{"formula": "Ge(111) whose outermost Ge atoms each hold one H", "case": "reaction Ge-H* + InMe3 → Ge-InMe2* + CH4 (ligand exchange on a hydrogen-ended surface), slab model with a 1.25 nm² lateral cell", "xc": "transition-state theory on r2SCAN+rVV10", "remark": "not checked against measurements", "log10 of the rate in s⁻¹ per unoccupied site for gas-phase reactant at 1 Torr crossing the barrier at 100 °C": -6.8, "log10 of the rate in s⁻¹ per unoccupied site for gas-phase reactant at 1 Torr crossing the barrier at 200 °C": -5.4, "log10 of the rate in s⁻¹ per unoccupied site for gas-phase reactant at 1 Torr crossing the barrier at 300 °C": -4.4, "log10 of the rate in s⁻¹ per unoccupied site for gas-phase reactant at 1 Torr crossing the barrier at 400 °C": -3.7, "base-10 logarithm of the rate constant (s⁻¹) at 100 °C, with the adsorbed state as the initial state": 0.3, "base-10 logarithm of the rate constant (s⁻¹) at 200 °C, with the adsorbed state as the initial state": 2.8}
{"formula": "BN", "sg": "F-43m", "case": "PKA on the N sublattice, 29.7 eV transferred to an atom coordinated to 4 B, single event, 184 atoms per cell, 0 K, initial momentum along [0.17 -1 0.01], 48° off the direction to a bonded atom, N lying 3.6 Å downrange at a lateral offset of 0.6 Å", "xc": "r2SCAN molecular dynamics", "E_kin of the PKA at 2.78 fs [eV]": 24.51, "E_kin of the PKA at 3.92 fs [eV]": 20.80, "E_kin of the PKA at 5.13 fs [eV]": 17.15, "E_kin of the PKA at 7.86 fs [eV]": 11.04, "E_kin of the PKA at 12.18 fs [eV]": 5.68, "E_kin of the PKA at 18.11 fs [eV]": 1.59}
{"formula": "Ni(tmeda)Cl2* + Al(CH3)3* → Ni(tmeda)Cl* + Al(CH3)3Cl* on the Al-terminated NiAl(100) surface", "case": "tmeda: tetramethylethylenediamine", "xc": "RPBE//rev-vdW-DF2", "remark": "this method puts whole depositions too far uphill; a bond is so stretched that an adsorbate may be little more than its pieces", "reaction energy for separately adsorbed reactants and products [eV]": -0.09}
{"formula": "pristine Al(111)", "case": "ordered monolayer of the phosphonic acid C4H11O3P (R-PO(OH)2 → RPO3H* + ½ H2, R = butyl), coverage 4.15 molecules nm⁻², 2 per surface cell", "xc": "rev-vdW-DF2", "remark": "this kind of calculation missed its lab check; such tilts were far too large", "average chain tilt angle with respect to the surface normal [degrees]": 41.5}
{"formula": "reaction Ir(C2H4)2(Cp)* → Ir(C2H4)2* + (Cp)* on Ir(111) precovered with 1.9 (Cp) per nm²", "case": "slab area 1.61 × 10⁻¹⁴ cm² per cell", "xc": "rev-vdW-DF2", "remark": "this method missed its lab check on clean surfaces' barriers; the layer has a lower arrangement that the search missed; the path may rise further; only an estimate, as no saddle converged", "activation barrier relative to the adsorbed reactant [eV]": 1.02}
{"formula": "beta-Ga2O3", "case": "tungsten substituting for gallium, charge 0, spin 3/2, on the Ga site with 6 O at a mean 2.00 Å, about Cs symmetry, nucleus: Ga with 4 O at 1.83 to 1.87 Å, 3.43 Å from the atom with the most spin, mean of 2 alike", "xc": "r2SCAN on HSE06 geometries", "⁶⁹Ga quadrupole coupling constant [MHz]": 15.0, "local spin population from Voronoi analysis [electrons]": 0.004}
{"formula": "combined attack of HF(aq) and H3O⁺(aq) that cleaves the Si–N bond in silicon nitride modeled as the cluster Si(NH2)2(OH)-NH2", "case": "1 M pre-complexed etchant, +3 explicit H2O, associative route, alternative to the lowest route found", "xc": "PBE0-D3(BJ)/SMD//B3LYP-D4", "remark": "this method missed its lab check; ωB97M-V's Si-N barriers are far below those from measured etch rates", "Gibbs free energy barrier at 25 °C (largest rise from the reactants or any preceding minimum) [kJ mol⁻¹]": 43.7}
{"formula": "zinc-blende GaP", "sg": "F-43m", "case": "platinum substituting for gallium, charge +1, spin 1, about Cs symmetry, nucleus: Pt with 4 P at 2.31 to 2.34 Å, part of the defect and with the most spin", "xc": "DD-PBE0 on HSE06 geometries", "remark": "transition-metal guests' couplings missed their lab check; the ground state is unsure; the orbital term is left out, and may be large", "axial hyperfine parameter b for platinum-195 (defined by A∥ = a + 2b) [MHz]": -104}